DFT results

- second activated complex in the rupture of the Si–N bond of SiF₃–NHSiH₃ (a cluster mimicking silicon nitride) by OH⁻ in aqueous medium, 2 further explicit waters, etchant at 1 mol/L, associative path; at this point: H transfer: B3LYP-D4/C-PCM interatomic distance r(Si-N) for the bond to the departing group 1.917 Å, imaginary frequency (absolute value) 833 cm⁻¹
- fourth transition state in the aqueous cleavage of the Si-N bond of Si(NH2)2(OH)-N(SiH3)2 (a cluster model of silicon nitride) by HF with HCl, 3 further explicit waters, etchant at 1 mol/L, its parts already together, associative path; at this point: H transfer: B3LYP-D4/C-PCM interatomic distance r(Si-N) for the bond to the departing group 1.816 Å, imaginary frequency (absolute value) 434 cm⁻¹
- the second intermediate in the aqueous cleavage of the Si-N bond of SiF3-NHBH2 (a cluster model of SiBN) by HF with H3O⁺, 3 further explicit waters, etchant at 1 mol/L, its parts already together, associative path; at this point: adduct: B3LYP-D4/C-PCM interatomic distance r(Si-N) for the bond to the departing group 2.007 Å
- third transition state in the aqueous cleavage of the Si-N bond of Si(NHSiH₃)₂F-NHSiH₃ (a cluster model of silicon nitride) by acid hydrolysis with H₃O⁺, 3 further explicit waters, etchant at 1 mol/L, associative path; at this point: H transfer: B3LYP-D4/C-PCM interatomic distance r(Si-N) for the bond to the departing group 1.990 Å
- Int-1 of the acidic (H₃O⁺) hydrolysis of Si–N in the SiCN model cluster SiF₃–N(CH₃)SiH₃ (aqueous), 3 further explicit waters, etchant at 1 mol/L, associative path; at this point: adduct: B3LYP-D4/C-PCM interatomic distance r(Si-N) for the bond to the departing group 1.737 Å, interatomic distance between Si and O in the new bond 1.963 Å, ∠(new bond, bond to LG) 86 °
- the second transition state in the aqueous cleavage of the Si-N bond of SiF3-NHSiF3 (a cluster model of silicon nitride) by water, 3 further explicit waters, in pure water, associative path; at this point: H transfer: B3LYP-D4/C-PCM interatomic distance r(Si-N) for the bond to the departing group 1.737 Å, imaginary frequency (absolute value) 478 cm⁻¹
- first-formed intermediate en route to Si-N bond rupture when H₃PO₄ attacks SiF₃-NHSi(NH₂)₃ (a cluster representing silicon nitride) in water, 3 further explicit waters, etchant at 1 mol/L, associative path; at this point: adduct: B3LYP-D4/C-PCM interatomic distance r(Si-N) for the bond to the departing group 1.737 Å, interatomic distance between Si and O in the new bond 1.750 Å, ∠(new bond, bond to LG) 87 °
- the fourth intermediate in the aqueous cleavage of the Si-N bond of Si(NH2)3-NH2 (a cluster model of silicon nitride) by H3PO4, 4 further explicit waters, etchant at 1 mol/L, associative path; at this point: adduct: B3LYP-D4/C-PCM interatomic distance r(Si-N) for the bond to the departing group 1.978 Å